## Ce$_3$Sn$_7$ (Cmmm)
r²SCAN results
N(E$_F$): 0.58 per eV per atom

## Mg$_3$Ga$_9$Al$_2$ (Immm)
r²SCAN results
N(E$_F$): 0.30 per eV per atom

## Sn6TeSe2S3 (C2/m)
r2SCAN+rVV10 results
N(E$_F$): 0.032 per eV per atom

## VNi$_4$Pd$_3$ (I4/mmm)
r²SCAN results
N(E$_F$): 0.80 per eV per atom

## HfFeSb (P$\bar{6}$2m)
r²SCAN results
N(E$_F$): 0.42 per eV per atom

## SrLa$_3$Co (Cmmm)
r²SCAN results
N(E$_F$): 1.43 per eV per atom

## Zr$_2$TaZn$_6$ (P6/mmm)
r²SCAN results
N(E$_F$): 0.67 per eV per atom

## MnAu6Zn2 (C2/c)
r²SCAN results
N(E$_F$): 0.23 per eV per atom

## Sc$_6$IrGa$_2$ (Immm)
r²SCAN results
N(E$_F$): 0.50 per eV per atom

## Zr$_3$SnP (Cmcm)
r²SCAN results
N(E$_F$): 0.60 per eV per atom

## Zr2ZnP (Amm2)
r²SCAN results
N(E$_F$): 0.55 per eV per atom

## LaCuAsO (P4/nmm)
r²SCAN results
N(E$_F$): 0.38 per eV per atom

## Ba$_4$Pd$_5$As$_5$ (Cmcm)
r²SCAN results
N(E$_F$): 0.37 per eV per atom

## MnPdRhS4 (Imma)
r²SCAN results
N(E$_F$): 0.52 per eV per atom

## La$_2$Ag$_4$Zn$_3$In (P$\bar{4}$m2)
r²SCAN results
N(E$_F$): 0.68 per eV per atom

## BaTi$_2$As$_2$O (P4/mmm)
r²SCAN results
N(E$_F$): 0.24 per eV per atom